Calculated properties

compound, case, method, remark, isotropic ⁵¹V hyperfine coupling a [MHz], axial ⁵¹V hyperfine coupling b (A∥ = a + 2b) [MHz]
w-AlN, "vanadium dopant on an aluminum site, charge -1, spin 3/2, about C1 symmetry, nucleus: V with 4 N at 2.06 to 2.11 Å, part of the defect and with the most spin", r²SCAN on HSE06 geometries, "transition-metal guests' couplings missed their lab check; the orbital term is left out, and may be large", -50.5, 10.3